Calculated properties

interface of AlxGa1−xAs (x = 0.375) with Hg0.25Zn0.625Mg0.125S0.5Se0.5, pseudomorphic on GaAs(110) by HSE06 with spin–orbit coupling (remark: this method failed a lab check: barrier for electrons) -> electron barrier from the first layer into the second -0.766 eV
interface of InxGa1−xAs (x = 0.8125) with AlSb, pseudomorphic on GaSb(001) by HSE06 with spin–orbit coupling -> electron barrier from the first layer into the second 1.360 eV, hole barrier from the first layer into the second -0.125 eV, calculated first layer's gap 0.221 eV, calculated second layer's gap 1.456 eV
interface of MgS with ZnS1−xTex (x = 0.25), pseudomorphic on ZnS0.75Te0.25(001) by HSE06 with spin–orbit coupling -> electron barrier from the first layer into the second -0.448 eV, hole barrier from the first layer into the second -1.834 eV, calculated first layer's gap 4.556 eV, calculated second layer's gap 2.274 eV
interface of InxAl1−xSb (x = 0.5) with InAs1−xSbx (x = 0.5), pseudomorphic on InAs0.3125Sb0.6875(001) by HSE06 with spin–orbit coupling (remark: a layer has next to no gap) -> electron barrier from the first layer into the second -0.944 eV, hole barrier from the first layer into the second -0.019 eV, calculated first layer's gap 0.928 eV, calculated second layer's gap -0.035 eV
In0.8125Al0.1875As0.5P0.5/In0.8125Ga0.1875P on In0.8125Ga0.1875P(110) by HSE06 with spin–orbit coupling -> electron barrier from the first layer into the second -0.018 eV, hole barrier from the first layer into the second 0.257 eV, calculated first layer's gap 1.285 eV, calculated second layer's gap 1.524 eV
interface of MgSe with CdxMg1−xS (x = 0.875), pseudomorphic on CdS(001) by HSE06 with spin–orbit coupling -> electron barrier from the first layer into the second -1.092 eV, hole barrier from the first layer into the second -0.106 eV, calculated first layer's gap 3.526 eV, calculated second layer's gap 2.329 eV
interface of InxGa1−xAs (x = 0.25) with Ge, pseudomorphic on Ge(110) by HSE06 with spin–orbit coupling (remark: this method failed a lab check: barrier for electrons) -> electron barrier from the first layer into the second 0.169 eV
interface of Hg0.4375Zn0.25Cd0.3125Se with Cd0.25Mg0.75Se0.625Te0.375, pseudomorphic on ZnTe(001) by HSE06 with spin–orbit coupling -> electron barrier from the first layer into the second 1.412 eV, hole barrier from the first layer into the second 0.183 eV, calculated first layer's gap 0.703 eV, calculated second layer's gap 2.298 eV
interface of In0.6875Ga0.3125As0.375P0.625 with InxAl1−xAs (x = 0.625), pseudomorphic on InP(001) by HSE06 with spin–orbit coupling -> electron barrier from the first layer into the second 0.166 eV, hole barrier from the first layer into the second -0.054 eV, calculated first layer's gap 1.037 eV, calculated second layer's gap 1.149 eV
AlP0.3125Sb0.6875/InAs on InAs(001) by HSE06 with spin–orbit coupling -> electron barrier from the first layer into the second -1.005 eV, hole barrier from the first layer into the second 0.114 eV, calculated first layer's gap 1.190 eV, calculated second layer's gap 0.300 eV
β-Al0.25In0.25Ga1.5O3/β-Al0.5In0.25Ga1.25O3 on β-Al0.25In0.25Ga1.5O3(−201) by a dielectric-dependent hybrid with spin–orbit coupling -> electron barrier from the first layer into the second 0.172 eV, calculated first layer's gap 4.949 eV, calculated second layer's gap 5.067 eV
interface of GaAs with Hg0.125Zn0.125Mg0.75S, pseudomorphic on GaAs(110) by HSE06 with spin–orbit coupling (remark: this method failed a lab check: barrier for electrons) -> electron barrier from the first layer into the second 0.009 eV
interface of InxGa1−xSb (x = 0.0625) with AlP1−xSbx (x = 0.875), pseudomorphic on GaSb(001) by HSE06 with spin–orbit coupling -> electron barrier from the first layer into the second 0.373 eV, hole barrier from the first layer into the second 0.518 eV, calculated first layer's gap 0.499 eV, calculated second layer's gap 1.390 eV
interface of GaSb with InxGa1−xAs (x = 0.4375), pseudomorphic on InAs0.4375P0.5625(001) by HSE06 with spin–orbit coupling -> electron barrier from the first layer into the second -0.884 eV, hole barrier from the first layer into the second 0.631 eV, calculated first layer's gap 0.694 eV, calculated second layer's gap 0.441 eV
interface of BaxSr1−xHfO3 (x = 0.5) with SrHfO3, pseudomorphic on SrHfO3(001) by a dielectric-dependent hybrid with spin–orbit coupling (remark: this method failed a lab check: barrier for electrons) -> electron barrier from the first layer into the second 0.375 eV
interface of AlAs1−xPx (x = 0.25) with AlAs, pseudomorphic on AlAs0.75P0.25(001) by HSE06 with spin–orbit coupling -> electron barrier from the first layer into the second 0.054 eV, hole barrier from the first layer into the second -0.137 eV, calculated first layer's gap 1.999 eV, calculated second layer's gap 1.916 eV
Al0.625Ga0.375P0.625Sb0.375/In0.3125Ga0.6875As0.9375P0.0625 on GaAs(110) by HSE06 with spin–orbit coupling -> electron barrier from the first layer into the second -0.238 eV, hole barrier from the first layer into the second -0.176 eV, calculated first layer's gap 1.383 eV, calculated second layer's gap 0.968 eV
interface of CaHfxSn1−xO3 (x = 0.25) with PbSnO3, pseudomorphic on NdScO3(001) by a dielectric-dependent hybrid with spin–orbit coupling (remark: this method failed a lab check: barrier for electrons) -> electron barrier from the first layer into the second -1.145 eV
interface of AlAs1−xPx (x = 0.1875) with Al0.25Ga0.75As0.875P0.125, pseudomorphic on GaAs(001) by HSE06 with spin–orbit coupling -> electron barrier from the first layer into the second 0.227 eV, hole barrier from the first layer into the second -0.469 eV, calculated first layer's gap 1.959 eV, calculated second layer's gap 1.717 eV
interface of AlAs1−xPx (x = 0.875) with AlxGa1−xP (x = 0.5), pseudomorphic on Al0.5Ga0.5P(001) by HSE06 with spin–orbit coupling -> electron barrier from the first layer into the second 0.312 eV, hole barrier from the first layer into the second -0.179 eV, calculated first layer's gap 2.100 eV, calculated second layer's gap 2.233 eV
interface of Si with Si1−xGex (x = 0.15625), pseudomorphic on Si(110) by HSE06 with spin–orbit coupling -> electron barrier from the first layer into the second 0.041 eV, hole barrier from the first layer into the second -0.171 eV, calculated first layer's gap 1.123 eV, calculated second layer's gap 0.993 eV
interface of AlSb with AlxGa1−xSb (x = 0.5625), pseudomorphic on GaSb(001) by HSE06 with spin–orbit coupling -> electron barrier from the first layer into the second -0.025 eV, hole barrier from the first layer into the second -0.199 eV, calculated first layer's gap 1.456 eV, calculated second layer's gap 1.232 eV
interface of InxGa1−xP (x = 0.6875) with InxGa1−xAs (x = 0.1875), pseudomorphic on GaAs(001) by HSE06 with spin–orbit coupling -> electron barrier from the first layer into the second -0.176 eV, hole barrier from the first layer into the second -0.460 eV, calculated first layer's gap 1.670 eV, calculated second layer's gap 1.035 eV
interface of Si1−xGex (x = 0.625) with Ge1−xSnx (x = 0.0625), pseudomorphic on Ge(001) by HSE06 with spin–orbit coupling -> electron barrier from the first layer into the second 0.175 eV, hole barrier from the first layer into the second -0.349 eV, calculated first layer's gap 0.719 eV, calculated second layer's gap 0.546 eV
interface of In0.625Ga0.375As0.625Sb0.375 with GaSb, pseudomorphic on GaSb(001) by HSE06 with spin–orbit coupling -> electron barrier from the first layer into the second 0.640 eV, hole barrier from the first layer into the second -0.276 eV, calculated first layer's gap 0.225 eV, calculated second layer's gap 0.589 eV
interface of Zn0.125Mg0.875S0.5Se0.5 with GaAs, pseudomorphic on GaAs(110) by HSE06 with spin–orbit coupling (remark: this method failed a lab check: barrier for electrons) -> electron barrier from the first layer into the second -0.404 eV
interface of BaxSr1−xZrO3 (x = 0.5) with BaxPb1−xTiO3 (x = 0.5), pseudomorphic on Ba0.5Ca0.5HfO3(001) by a dielectric-dependent hybrid with spin–orbit coupling (remark: this method failed a lab check: barrier for electrons) -> electron barrier from the first layer into the second -1.752 eV
interface of InxGa1−xP (x = 0.4375) with GaAs, pseudomorphic on Al0.0625Ga0.9375As(001) by HSE06 with spin–orbit coupling -> electron barrier from the first layer into the second -0.192 eV, hole barrier from the first layer into the second -0.458 eV, calculated first layer's gap 1.952 eV, calculated second layer's gap 1.302 eV
interface of Hg0.25Zn0.75Se0.625Te0.375 with Hg0.125Zn0.875S0.4375Te0.5625, pseudomorphic on InP(110) by HSE06 with spin–orbit coupling -> electron barrier from the first layer into the second 0.352 eV, hole barrier from the first layer into the second 0.079 eV, calculated first layer's gap 1.151 eV, calculated second layer's gap 1.582 eV
In0.3125Ga0.6875P/AlAs0.625P0.375 on GaAs(001) by HSE06 with spin–orbit coupling -> electron barrier from the first layer into the second -0.288 eV, hole barrier from the first layer into the second 0.263 eV, calculated first layer's gap 1.960 eV, calculated second layer's gap 1.935 eV
interface of In0.875Ga0.125As0.875P0.125 with In0.8125Al0.1875As0.875P0.125, pseudomorphic on InAs(001) by HSE06 with spin–orbit coupling -> electron barrier from the first layer into the second 0.241 eV, hole barrier from the first layer into the second 0.098 eV, calculated first layer's gap 0.333 eV, calculated second layer's gap 0.673 eV
interface of GaSb with In0.625Al0.375As0.5625Sb0.4375, pseudomorphic on GaSb(001) by HSE06 with spin–orbit coupling -> electron barrier from the first layer into the second -0.249 eV, hole barrier from the first layer into the second 0.425 eV, calculated first layer's gap 0.589 eV, calculated second layer's gap 0.764 eV